First-principles data

Within r2SCAN on HSE06 geometries, a Cl–Ta defect pair (Cl<sub>O</sub>–Ta<sub>Zr</sub>) in m-ZrO<sub>2</sub> (charge -1, spin 1/2, on the O site with 3 Zr at a mean 2.09 Å, about C1 symmetry, nucleus: Zr with 6 O at 2.03 to 2.26 Å and 1 Cl at 2.60 Å, 3.64 Å from the atom with the most spin) (remark: hardly checked against measurements for such a metal; this charge is never the stable one; the isotropic part lacks core polarization; in a test radical the isotropic part was over 25% off the all-electron value) is found to have an anisotropic component (A∥ − A<sub>iso</sub>)/2 of the ⁹¹Zr hyperfine tensor of -0.82 MHz.